Calculated properties

Q: What does r2SCAN+rVV10 give for triclinic C8H20Cl5Hg2N (P-1, No. 2)?
A: The ΔE_hull is 59 meV atom⁻¹, the cohesive energy is 3.71 eV/atom, the calculated density is 2.94 g/cm3 and the SOC-corrected formation energy is -0.341 eV/atom.

Task: estimate the r2SCAN+U result for monoclinic Rb3UI2Br6 (C2/m, No. 12).
Answer: μ_0M_s 0.022 T

Q: What does r2SCAN+rVV10 shifted to the HSE06 gap give for LiC3O3N3H3Cl (R3m)?
A: The ordinary refractive index at 589 nm is 1.77 and the real part of the refractive index for E ∥ c at 589 nm is 1.46.

Task: estimate the r2SCAN result for tetragonal Ru4Al3B2 (P4/mmm, No. 123).
Answer: K0 241 GPa